First-principles data

compound; system; theory; remark; result
N_O point defect close to the interface of amorphous HfO2 on amorphous InGaZn4O7; 1.9 Å into the amorphous InGaZn4O7 from interface 2, at a site bonded to 1 Ga + 1 In + 2 Zn, Fermi level at the VBM of amorphous InGaZn4O7, against N2 molecules and O2 molecules; HISS; "one site in one model; a nearby site is lower; a lower state of another sort isn't counted; includes a wider rearrangement of the stack; not converged with the cell's size; not checked against measurements"; "defect formation energy E_f for q = +5 -7.49 eV; defect formation energy E_f for q = +4 -4.90 eV"
NH2 adsorbed on Ru(0001) already carrying 6.9 CH3 adsorbates per square nanometre; A = 1.02 nm²; r2SCAN+rVV10//rev-vdW-DF2; the same calculation in rev-vdW-DF2 missed its lab check on clean surfaces; "formation energy ΔE_f with respect to gaseous NH3 and H2 -0.26 eV; change in adsorption energy relative to the clean surface (positive = weaker binding) 0.56 eV"